Calculated properties

Cu2ScMg (Fm-3m) by r²SCAN => cell volume per atom 16.0 Å3/atom
HfSc2N3 (Immm) by r²SCAN+rVV10 => cell volume per atom 11.4 Å3/atom
Zn5Cd2S4Se3 (R3m) by r²SCAN => cell volume per atom 22.5 Å3/atom
Ga3AlPAs3 (R3m), at 4 GPa by MACE-MPA-0 (machine-learned potential) => cell volume per atom 21.8 Å3/atom